Simulation summary

VAgGa (P4/nmm, no. 129) / r²SCAN / states at the Fermi level per eV per atom of its element (V 3d) 1.02 / states at the Fermi level per eV per atom of its element (Ag 4d) 0.035 / states at the Fermi level per eV per atom of its element (Ga 4s) 0.034 / states at the Fermi level per eV per atom of its element (Ga 4p) 0.17
Rb2Ni2PtS4 (Fmmm, no. 69) / r²SCAN / mean Bader basin volume (Rb) 27.4 Å³ / mean Bader basin volume (Ni) 13.4 Å³ / mean Bader basin volume (Pt) 22.0 Å³ / mean Bader basin volume (S) 26.3 Å³
C4H6Mn2O6 (P21/c, no. 14) / r2SCAN+U+rVV10 shifted to the HSE06 gap / refractive index at long wavelengths 1.67 / electronic permittivity 2.78 / refractive index at 589 nm 1.69 / birefringence at long wavelengths 0.129 / birefringence at 589 nm 0.138 / Abbe number 43
Mg2CoN2 (C2/m) / r²SCAN / mean Bader charge (Mg) 1.70 e / mean Bader charge (Co) 0.54 e / mean Bader charge (N) -1.97 e